## otherwise H-terminated Si(001)-2×1, band of the bend of GeH bonded to Ge and two Si (2 modes per cell) at the reacting site after the step SnH4(g) → SnH3* + H* (at the two atoms of one dimer (bare Ge and bare Ge)), A_cell = 2.4 nm²
PBEsol results
remark: the product may have lower forms
intensity-weighted mean harmonic frequency: 541 cm⁻¹

## alpha-quartz SiO2 (space group P3221), B on Si's site next to C on O's site, charge +1, C1 symmetry, local vibrational mode: the 3rd highest of 4
HSE06 at r2SCAN's lattice results
remark: its lab check passed, but had no case like this
mode frequency (harmonic): 1334 cm⁻¹